Calculations on B₆TeO₁₂ (P6) with HSE06 hybrid DFT yield an enthalpy of formation of -2.01 eV per atom.

With HSE06+D3, we obtain for GaSeCl (Pnnm) an enthalpy of formation of -1.00 eV per atom.

Calculations on VBrF₂ (C2/m) with r2SCAN+U+rVV10 yield an enthalpy of formation of -2.44 eV per atom.

Calculations on Mg₂GeS₄ (Pnma) with r2SCAN+rVV10 yield an enthalpy of formation of -1.18 eV per atom.